{"compound": "La6IrPd2 intermetallic", "space_group": "#14", "method": "r2SCAN", "average volume per atom [A^3/atom]": 31.7}
{"compound": "Sc2HfZr", "space_group": "R3m", "method": "r2SCAN", "average volume per atom [A^3/atom]": 23.5}